DFT results

Compound	Space group	System	Theory	Defect formation energy [eV]
Zn₅TeSe₄	I4̄m2	neutral zinc monovacancy (VZn), 4e (0, 0, 0.19), Zn-rich environment	r2SCAN	2.8